Calculated properties

[r2SCAN with semicore states] amorphous In-Ga oxide (In:Ga = 3:1), O atom (bonded to 2 In and 1 Ga at 1.82 to 2.24 Å), defect-free, quenched sample 3 (remark: such values missed their lab check; a learned potential made the glass): quadrupole coupling C_Q of ¹⁷O = 5.38 MHz
[r2SCAN meta-GGA] zinc blende ZnS, H–Na complex (H_i–Na_Zn), charge 0, C3v symmetry, local vibrational mode: the 8th highest of 8, 2-fold degenerate, in a phonon gap (remark: its lab check passed, but had no case like this): harmonic wavenumber = 226 cm-1
[transition-state theory on rev-vdW-DF2//r2SCAN+rVV10] amorphous HfO2 with 6.7 OH per nm², dichlorobis(cyclopentadienyl)hafnium adsorbed on a full inhibitor layer of bis(dimethylamino)dimethylsilane (bound by SiMe2(NMe2)2 + H* → SiC4H12N* + C2H7N; 1.7 per nm²), 1.19 nm² cell (remark: not checked against measurements; one patch of a glass that a learned potential made; with estimated vibrations): Arrhenius activation energy of molecular desorption (250 °C) = 0.50 eV, log10 of the rate constant of molecular desorption in s⁻¹ (150 °C) = 11.7, log10 of the rate constant of molecular desorption in s⁻¹ (250 °C) = 12.9
[RPBE] cobalt (space group #194), tungsten solute on a cobalt site at an edge ⟨a⟩ dislocation on the basal plane, dislocation with 1/3⟨11-20⟩ Burgers vector on the (0001) slip plane, line parallel to ⟨1-100⟩, supercell length 8.7 Å per defect along the line: distance from W to its nearest atom (in the bulk) = 2.54 Å, Löwdin charge of W (in the bulk) = -0.10 e, Hirshfeld moment of W (in the bulk) = 0.60 μB
[r2SCAN meta-GGA] manganese at the coincidence-lattice interface of copper (111) with the tantalum-terminated (0001) face of WC-type TaN, 1 solute per 0.66 nm², 4:3 surface unit cell match, twist angle 30°, TaN strain -0.6% and -0.6% (remark: this method missed its lab check; an idealized interface, with no sites tried inside the TaN; the host has moments that may be an artifact; the conductor would break within itself first): Rice-Wang change in the work of separation per solute atom (negative if embrittling) (solute on the Cu fracture surface) = -0.10 eV, change in the work of separation per area (solute on the Cu fracture surface) = -0.02 J/m²
[r2SCAN+rVV10] amorphous SiO2 surface bearing 4.1 OH groups per nm², reaction O-[C8H11O2Si]* + HfCp(NMe2)3 → O-Hf(C5H5)(NMe2)2* + [C8H11O2Si]NMe2 (HfCp(NMe2)3 = (cyclopentadienyl)tris(dimethylamido)hafnium) at a full inhibitor layer of trimethoxy(phenyl)silane (bound by SiPh(OMe)3 + H* → SiC8H11O2* + CH4O; 2.1 per nm²), 1.45 nm² of surface per supercell (remark: one patch of a glass that a learned potential made; the slab has a lower form): Bader charge of the reacting O atom at the transition state = -1.67 e, Bader charge of the reacting Si atom at the transition state = 3.20 e, Bader charge of the reacting Hf atom at the transition state = 2.34 e, Bader charge of the reacting N atom at the transition state = -1.23 e
[HSE06 hybrid DFT] sinoite (disilicon dinitride oxide), Si monovacancy (V_Si), charge -1, spin 1/2, about C1 symmetry, nucleus: Si with 2 O at 1.66 to 1.81 Å and 3 N at 1.81 to 2.01 Å, part of the defect, 3.55 Å from the atom with the most spin (remark: this charge is never the stable one): net spin on the atom (in its Voronoi cell) = 0.000 electrons
[B2GP-PLYP-D3(BJ)//ωB97X-D3(BJ)] gas-phase dissociative electron attachment e⁻ + SnMe → Sn + CH3⁻ (remark: not checked against measurements; an atom's spin-orbit lowering may be too small): thermochemical threshold energy at 0 K = 2.26 eV
[PBEsol on rescaled r2SCAN geometries] iridium (space group #225), unsupported Ø 0.84 nm nanowire with [100] axial orientation, made, 15-atom repeat unit, axial transport at 300 K (remark: not checked against measurements; the relaxation wasn't fully converged; functionals differ widely on its moments): ballistic conductance = 10.0 G₀, ballistic conductance per cross-sectional area = 1.41 ×10¹⁵ S/m², ratio to the bulk's ballistic conductance per area = 0.683, ratio to the bulk's conductivity (at the same constant relaxation time) = 0.211
[r2SCAN+rVV10] Pd/1T-SnS2 monolayer with one upper-face S monovacancy (one Pd atom, no substrate), at the lowest-energy site: height above the sheet's mid-plane = -0.69 Å, Bader charge of Pd = -0.14 e, Hirshfeld moment of Pd = 0.00 μB, net spin moment = 0 μB, shortest Pd-S distance = 2.48 Å, shortest Pd-Sn distance = 2.49 Å
[B2GP-PLYP-D3(BJ)//ωB97X-D3(BJ)] gas-phase dissociation In(NMe3) → In + NMe3 (remark: not checked against measurements): bond dissociation energy at 0 K = 0.46 eV
[r2SCAN meta-GGA] amorphous Ru70Ta30, without spin (remark: a learned potential made the glass): mean Bader charge of Ru = -0.55 e, mean Bader charge of Ta = 1.28 e
[r2SCAN with half a core hole] a-InGaZnO4 (low density, 4.75 g/cc), O atom (neighbours Ga at 1.77 Å (which has 4 O), Zn at 2.03 Å (4 O), In at 2.14 Å (5 O)), sample 3, generated by quenching, no defect introduced, smeared by 1 eV, energy axis anchored to the peak position measured for ZnO (remark: such values missed their lab check; a learned potential made the glass): onset of the O K-edge absorption (where the cross-section reaches 0.25 Mb) = 531.72 eV, centroid of the O K-edge absorption (over 528 to 548 eV) = 538.78 eV, peak energy of the O K-edge absorption (1st of 2 peaks) = 536.4 eV, peak energy of the O K-edge absorption (2nd of 2 peaks) = 543.0 eV
[r2SCAN+rVV10] hydrogenated amorphous silicon carbonitride (SiCN:H) with 39% H (modelled as Si36N22C28H54), one CO2 molecule, at one cell's bottleneck, centred 1.9 Å from the nearest atom of the undisturbed glass, closest contact C to H 2.02 Å, at the transition state (remark: the glass is a bond-switching model; for the intact gas, which may also react with the glass): Bader charge of the molecule = -0.07 e, longest bond length in the molecule = 1.171 Å, largest displacement of an atom of the glass = 1.38 Å, strain energy of the glass = 0.20 eV
[PBE0-D3(BJ)//ωB97X-D3(BJ)] the gas-phase dissociative ionization e⁻ + AlH2(NMe2) → AlH(NMe2)⁺ + H + 2 e⁻ (remark: not checked against measurements): thermochemical threshold energy at 0 K = 10.20 eV
[RPBE on rescaled r2SCAN geometries] copper dialuminide (space group #140), unsupported Ø 1.72 nm nanowire with [001] axial orientation, made, 78 atoms per unit cell, composition Al52Cu26, T = 300 K, transport along the wire axis (remark: not checked against measurements; the k-mesh may miscount a channel): ballistic conductance = 12.4 G₀, ballistic conductance per cross-sectional area = 0.395 ×10¹⁵ S/m², ratio to the bulk's ballistic conductance per area = 0.350, ratio to the bulk's conductivity (at the same constant relaxation time) = 0.139
[PW6B95-D3(BJ)//ωB97X-D3(BJ)] gas-phase reaction MoCl5 + HI → MoCl4I + HCl (remark: the same calculation in ωB97M-V missed its lab check on activation energies): activation enthalpy at 298 K (from separated reactants, doublet path) = 13.8 kJ/mol
[r2SCAN+rVV10] otherwise H-terminated 4H-SiC(11-20), reaction PH2* → PH* + H* (decomposition of an adsorbed fragment; the group's H moves to a surface C atom that is bonded to its site) at two bonded surface atoms (Si-PH2 and bare C), slab model with a 1.07 nm² lateral cell (remark: this method missed its lab check on barriers): activation barrier = 1.02 eV, reverse barrier = 1.84 eV
[ωB97M-V without VV10//ωB97X-D3(BJ)] gaseous Rh(MeCp)(cod), name: (1,5-cyclooctadiene)(methylcyclopentadienyl)rhodium: dipole moment = 0.37 D
[rev-vdW-DF2] dissociation of adsorbed CH2OH into adsorbed HCHO and H on the Co/Si-terminated CoSi2(110) surface: O-H distance in the transition state (breaking bond) = 1.29 Å, magnitude of the transition state's imaginary frequency (rigid slab) = 1320 cm-1, net Bader charge on the adsorbate in the transition state = -1.07 e, zero-point correction to the forward barrier = -0.19 eV
[RPBE//rev-vdW-DF2] Nb(CH3)Cl(ads) → NbCl(ads) + CH3(ads) on NbSi2(10-12) with Si termination (remark: this method puts whole depositions too far uphill): reaction energy (each species adsorbed separately) = -0.64 eV
[HSE06 ΔSCF on r2SCAN geometries] baddeleyite (zirconia), vacancy–F complex (V_O–F_O), charge +1, on the O site with 4 Zr at 2.15 to 2.27 Å and the O site with 3 Zr at 2.05 to 2.16 Å, atom: F with 3 Zr at 2.17 to 2.30 Å and 6 O at 2.50 to 2.80 Å, part of the defect (remark: such values missed their lab check, which had only other elements): core-level F 1s binding-energy shift (relative to F on O's site at charge +1) = -0.10 eV
[LAK on r2SCAN geometries] In-Ga-Zn oxide (amorphous, 2:1:3 metal atomic ratio), Zn atom (neighbours O at 1.92, 1.93, 1.97 and 1.97 Å; nearest metal Ga at 2.93 Å; 4.37 Å from the defect) at an O vacancy holding one H (charge 0; as H on metal; the missing O was bonded to 2 In, 1 Ga and 1 Zn; nearest metals Zn at 2.1 Å, In at 2.2 Å, In at 2.2 Å, Ga at 2.2 Å and Zn at 3.4 Å) (remark: not checked against measurements; a learned potential made the glass; the isotropic part lacks core polarization; this form is never the stable one in HSE06): isotropic ⁶⁷Zn hyperfine coupling = -10.7 MHz, principal ⁶⁷Zn hyperfine value (smallest in size) = -10.3 MHz, principal ⁶⁷Zn hyperfine value (middle in size) = -10.6 MHz, principal ⁶⁷Zn hyperfine value (largest in size) = -11.3 MHz
[r2SCAN+rVV10] Al–Y co-doped polar o-phase ZrO2 (Pca2_1) with Al on 6.25% and Y on 6.25% of cation sites, compensated by vacancies on 3.12% of O sites, unstressed, disorder represented by a single Zr28Al2Y2O62 quasirandom cell (remark: a more distorted form of the stress-free polar phase is lower): effective coordination number of O = 3.2, mean bond length of O = 2.119 Å
[transition-state theory on r2SCAN+rVV10] a single Mo adatom on Mo(110) with Si in a quarter of its top layer (remark: not checked against measurements; the added element's arrangement is assumed; the prefactor is assumed, and may be tenfold off): rate per path of exchange with a surface atom (25 °C) = 0.015 s⁻¹, rate per path of exchange with a surface atom (100 °C) = 12 s⁻¹, rate per path of exchange with a surface atom (250 °C) = 23000 s⁻¹, rate per path of exchange with a surface atom (400 °C) = 1.6e+06 s⁻¹
[r2SCAN on r2SCAN+rVV10 geometries] clean RuAl(110) surface, surface Ru atom (bonded to 6 Al and 4 Ru, and to O of the adsorbate; level with the adsorbate-free surface's top heavy atom; one of 4 alike) beside reacted O2 (split into 2 × O (on Al and Ru)), areal coverage of 1.00 per square nanometer (remark: other products may be lower): Bader charge of Ru (ground state) = -1.46 e, Bader charge of Ru (with the core hole, counting its charge) = -1.35 e
[r2SCAN meta-GGA] amorphous In-Ga-Zn oxide (In:Ga:Zn = 2:2:1), O atom (bonded to 1 In, 1 Ga and 1 Zn at 1.86 to 2.12 Å), defect-free, quenched sample 7 (remark: such values missed their lab check; a learned potential made the glass): quadrupole coupling C_Q of ¹⁷O = 4.05 MHz, field-gradient asymmetry η = 0.58
[r2SCAN molecular dynamics] germanium (space group #227), Ge PKA, primary knock-on atom with 4 bonds to Ge, directed along [-1 -0.48 0.9], 16° from head-on with a bonded neighbor, aimed 0.7 Å wide of the Ge atom 2.4 Å ahead, 144-atom system at 0 K (remark: not checked against measurements): threshold displacement energy (for any lasting damage) = 12.5 eV, threshold displacement energy (for a Frenkel pair, not necessarily of the struck atom) = 12.5 eV
[ωB97M-V//ωB97X-D3(BJ)] gas-phase dissociation Rh(thd)(CO)2⁻ → Rh(CO)2 + thd⁻, thd: 2,2,6,6-tetramethyl-3,5-heptanedionato (remark: not checked against measurements): dissociation energy at 0 K = 2.00 eV
[ωB97M(2)//PBE0-D3(BJ)] the gas-phase reaction P(iBu)3 → PH(iBu)2 + Me2C=CH2 (remark: not checked against measurements): reaction enthalpy at 298 K = 99.0 kJ/mol
[r2SCAN on HSE06 geometries] silicon, Zn–C complex (Zn_Si–C_Si), charge 0, spin 1, about C3v symmetry, nucleus: Si with 4 Si at 2.35 to 2.37 Å, 3.86 Å from the atom with the most spin, mean of 6 alike: net spin on the atom (in its Voronoi cell) = 0.035 electrons
[HSE06 (partly with r2SCAN force constants) + T-matrix and Boltzmann transport] c-boron nitride, C substitutional on B (C_B), q = +1, defect density 1×10²⁰ cm⁻³, without phonon-carrier scattering (remark: the same calculation in r2SCAN missed its lab check on dopants that give free carriers; the defect's scattering is probably a little low): mean phonon-defect scattering rate (3 THz) = 0.0031 ns⁻¹, mean phonon-defect scattering rate (4 THz) = 0.011 ns⁻¹, mean phonon-defect scattering rate (6 THz) = 0.068 ns⁻¹, mean phonon-defect scattering rate (8 THz) = 0.24 ns⁻¹, mean phonon-defect scattering rate (12 THz) = 1.6 ns⁻¹, mean phonon-defect scattering rate (16 THz) = 6.6 ns⁻¹